Q: What does r2SCAN give for an O vacancy near the interface of HfO2/SiO2 on Si(110) (2.9 Å into the amorphous HfO2 from interface 2, the first interface of SiO2 with HfO2, at a site bonded to 4 Hf) (remark: one site in one model; one charge is only metastable; the defect moves or rebonds away from this site; a nearby site is lower; a lower state of another sort isn't counted; a lower structure may be missing; the same calculation in HSE06 missed its lab check)?
A: The transition level above valence band of Si (+2/+1) is 2.61 eV.

Q: What does TASK give for interstitial H near the interface of SiO2 on Si(001) under 1.5% biaxial tension (5.5 Å into the amorphous SiO2 from interface 1, bonded to 1 O at charge +1, bonded to 1 Si at charge -1) (remark: one site in one model; one charge is only metastable; the same calculation in HSE06 missed its lab check)?
A: The transition level above valence band of Si (+1/0) is 1.11 eV and the transition level above valence band of Si (0/-1) is -0.16 eV.